Simulation summary

Q: What does r²SCAN give for hafnium zirconium iridium arsenide (Hf3ZrIr4As4) (P-43m)?
A: The highest zone-centre vibration of the computed cell is 241.4 cm⁻¹ and the energy of mixing from ZrIrAs and HfIrAs in the F-43m structure is -0.113 meV/atom.

Q: What does r²SCAN give for GdSiO (C2/m) (-1% uniaxial strain along [11-20])?
A: The highest zone-centre vibration of the computed cell is 502.8 cm⁻¹, the largest spin moment on one atom is 6.903 μB, the energy relative to the unstrained cell is 0.950 meV/atom and the uniaxial stress, positive in tension is -1.710 GPa.

Task: estimate the PET-OMat-S (machine-learned potential) result for Sc2ZrTiIn2 intermetallic (P-3m1).
Answer: highest zone-centre vibration of the computed cell 224.6 cm⁻¹ and energy of mixing from ScZrIn and ScTiIn in the P63/mmc structure -10.59 meV/atom

Q: What does PBEsol give for gallium aluminum oxide (GaAlO3) (Cm) (remark: doubtful: it relaxed to a cell whose proportions differ from the given one's by over 8%)?
A: The highest zone-centre vibration of the computed cell is 835.0 cm⁻¹.